{"compound": "B4 zinc(II) oxide", "system": "(S_O + Na_Zn) complex, charge +1, atom: Na with 5 O at 2.16 to 2.72 Å, 3 Zn at 2.61 to 2.79 Å and 1 S at 2.68 Å, part of the defect", "method": "PBEsol ΔSCF on r²SCAN geometries", "remark": "such values missed their lab check, which had only other elements", "core-level Na 1s binding-energy shift (relative to Na on Zn's site at charge -1) [eV]": 1.57}